Simulation summary

According to DFT-PBEsol, Mg2Zn2Se3Te in Cm has an aggregate shear-wave velocity V$_S$ of 2.074 km/s and a Debye temperature Θ$_D$ from the average sound velocity of 234.8 K.
According to DFT-PBEsol, CoPd3Ni4 in I4/mmm has an aggregate shear-wave velocity V$_S$ of 2.945 km/s and a Debye temperature Θ$_D$ from the average sound velocity of 427.3 K.